First-principles data

1. ferroelectric orthorhombic HfO2, Hf-site vanadium: HSE (remark: this method missed its lab check) highest stable charge state 1 e, lowest thermodynamically stable charge state -2 e
2. gas-phase dissociative ionization e⁻ + GeCl3(NEt2) → GeCl2(NEt2)⁺ + Cl + 2 e⁻: PBE0-D3(BJ)//ωB97X-D3(BJ) (remark: not checked against measurements) minimum energy thermochemically required for the reaction at 0 K 10.93 eV
3. clean amorphous InGaZnO4 surface, surface Ga atom (bonded to 3 O, and to Cl of the adsorbate; 1.1 Å below the adsorbate-free surface's top heavy atom) beside reacted SiCl4 (split into Cl3Si (on O and Zn) and Cl (on Ga)), 0.86 nm⁻² coverage: HSE06 ΔSCF on r²SCAN+rVV10 geometries (remark: its lab check passed, but had no case like this; one small patch, and a learned potential made the glass; its calibration, in a metal, may not carry over; other products may be lower) Ga 2p3/2 binding energy (referenced to the vacuum level of the adsorbate-free surface, calibrated to one measured line) 1123.81 eV
4. the reaction Al(CH3)2Cl2* + CoCl* → Al(CH3)Cl2* + Co(CH3)Cl* on Al/Co-terminated CoAl(110): harmonic transition-state theory on optB88-vdW//rev-vdW-DF2 (remark: the same calculation in rev-vdW-DF2 missed its lab check on barriers; a bond is so stretched that an adsorbate may be little more than its pieces; a pose with a barely broken bond is lower; the program warned about an electronic state; further bonds break past the saddle) lg(kf/s⁻¹) at 200 °C, site-normalised, unit coverages 3.8, lg(kf/s⁻¹) at 300 °C, site-normalised, unit coverages 5.3, lg(kf/s⁻¹) at 400 °C, site-normalised, unit coverages 6.3
5. Al/Rh-terminated RhAl(110) with adsorbed CH3N(C)CH3: r²SCAN+rVV10//rev-vdW-DF2 (remark: the same calculation in rev-vdW-DF2 missed its lab check) energy of formation from CH4(g), NH3(g) and H2(g) 3.13 eV
6. gas-phase dissociation MgEt(OH) → MgEt + OH: ωB97M-V//ωB97X-D3(BJ) (remark: not checked against measurements) 0 K bond dissociation energy 4.73 eV
7. isolated neutral In–Pb atom pair, for the lowest-energy unrestricted determinant found: scalar-relativistic r²SCAN difference between the numbers of majority- and minority-spin electrons at 0.9 Å 1, difference between the numbers of majority- and minority-spin electrons at 1 Å 1, difference between the numbers of majority- and minority-spin electrons at 1.1 Å 1, difference between the numbers of majority- and minority-spin electrons at 1.2 Å 1, difference between the numbers of majority- and minority-spin electrons at 1.3 Å 1, difference between the numbers of majority- and minority-spin electrons at 1.4 Å 1
8. Pca2₁ ZrO2 with 3.12% Sr on cation sites, compensated by vacancies on 1.56% of O sites, epitaxially strained to the (001) plane of the polar phase at 0% biaxial strain, in its own lowest-energy orientation, single Zr31SrO63 SQS: r²SCAN+rVV10 ECN(Sr) 6.3, mean interatomic distance from Sr to its bonded neighbors 2.443 Å, ECN(Zr) 6.6, mean interatomic distance from Zr to its bonded neighbors 2.143 Å, ECN(O) 3.3, mean interatomic distance from O to its bonded neighbors 2.144 Å
9. titanium solute at the Σ11[1-10](113) symmetrical tilt grain boundary in face-centered cubic rhodium, one impurity atom per 0.84 nm²: RPBE (remark: the same calculation in r2SCAN missed its lab check) segregation energy at the preferred site with respect to the substitutional position in bulk Rh (negative = exothermic) -0.04 eV
10. fluorinated bixbyite In2O3(111) with 3.4 bridging F/nm², after substituting 2 F for each of 3.4 O/nm², removal of one surface atom as InF3(g), cell area 1.78 nm²: RPBE//r²SCAN+rVV10 (remark: not checked against measurements; a rebuilt layer, which a real surface needn't reach; an upper bound) lowest removal energy found among the sites, with any ligands supplied by the surface 2.47 eV
11. β-Si3N4, complex formed by a Si antisite on the N site and a N monovacancy, first N site 3-coordinate by Si, mean 1.74 Å, second N site 3-coordinate by Si, mean 1.74 Å, spin-only moments 0 μB (charge -2) and 1 μB (charge -3): HISS (remark: such values missed their lab check) vertical photoionization energy for electron emission from charge state -3 1.30 eV, photon energy of vertical emission on hole capture at charge -3, if radiative 5.32 eV
12. the first transition state in the aqueous oxidation of the Ge-Ge bond of GeH(GeH3)(OH)-GeH3 (a cluster model of germanium) by H2O2, 3 further explicit waters, etchant at 1 mol/L, multistep oxidation; at this point: Ge-O forms and 2 H transfers: ωB97M-V/SMD//B3LYP-D4 Wiberg bond order between the central Ge and the leaving Ge 0.97, IAO charge on the central Ge atom 0.58 e, charge of the departing Ge atom in the intrinsic atomic orbital basis 0.26 e, Wiberg bond index of the forming Ge–O bond 0.20
13. reaction of NH3 with Si(OH)2F–OSiH3 (model compound for SiO2) that cleaves the Si–O linkage in aqueous solution, 3 additional explicit H₂O, etchant at 1 mol L⁻¹, associative reaction path: ωB97M-V/SMD//B3LYP-D4 (remark: this method missed its lab check; the change with temperature is unreliable) free energy of activation ΔG_act (80 °C, max. rise from reactants or any prior minimum) 106.4 kJ mol⁻¹, log10 of the Eyring rate constant per bond (s⁻¹) at 80 °C and 1 M etchant -2.9
14. rutile GeO2, oxygen divacancy, q = 0: r²SCAN (remark: such values missed their lab check) initial-state chemical shift of the germanium 2p binding energy for one atom 3.3 Å from the centre of the defect, referenced to the perfect lattice 0.38 eV, ΔEB(O 1s) relative to the perfect crystal (initial state, mean of 2 atoms 3.6 Å from the defect centre, 3rd highest value among 3 kinds of site there) 0.10 eV, initial-state chemical shift of the oxygen 1s binding energy with respect to the defect-free host, averaged over 2 atoms 3.6 Å from the defect centre (2nd of 3 environments at that distance in descending order of value) 0.28 eV, initial-state ΔEB(O 1s) w.r.t. perfect crystal (mean of 2 atoms at r = 3.6 Å from defect center, highest-valued of 3 site types at this r) 0.38 eV, initial-state O 1s BE shift vs. the perfect crystal (avg. of 2 atoms, 3.7 Å from defect center) -0.05 eV, initial-state chemical shift of the oxygen 1s binding energy for one atom 5.1 Å from the centre of the defect, referenced to the perfect lattice 0.43 eV
15. RP-phase Sr2TiO4, (001) epitaxial film at a biaxial misfit strain of +1%, I4/mmm phase: HSE06 on r²SCAN+rVV10 geometries (remark: not checked against measurements) computed energy band gap 3.5 eV
16. clean (010) face of orthorhombic NiSi (Pnma, shortest axis b), C atom (bonded to 2 H, C and Ga, and to Ni of the surface) of intact adsorbed GaEt3, 0.89 nm⁻² coverage: RPBE ΔSCF on r²SCAN+rVV10 geometries (remark: not checked against measurements; the thin slab distorts; the surface is metastable, as it has a lower form; partly dissociated, with a bond stretched by over 18%; at best metastable, as a reacted form is lower) core-level C 1s binding-energy shift (relative to C bonded to 2 H, C and Ga in gaseous GaEt3, after adding the adsorbate-free surface's work function) -1.39 eV